* Dy2O3 [Ia-3], Be on Dy's site, on the 8a site with 6 O neighbours at a mean 2.28 Å: DD-RSH-CAM (remark: this charge state isn't settled) distance from the Be atom to its nearest neighbour, O (charge +3) 1.62 Å, displacement of the Be atom from the lattice site (charge +3) 0.91 Å, distance from the Be atom to its nearest neighbour, O (charge +2) 1.61 Å, displacement of the Be atom from the lattice site (charge +2) 0.91 Å, distance from the Be atom to its nearest neighbour, O (charge 0) 1.58 Å, displacement of the Be atom from the lattice site (charge 0) 1.06 Å